Computed values

- BaIrPdO6 (space group #149), biaxial ε∥ = -1.6%, (0001) plane: MS1 maximum local spin moment 1.403 Bohr magnetons, E_strain 5.136 meV/atom, mean in-plane normal stress in the tension-positive convention -3.230 GPa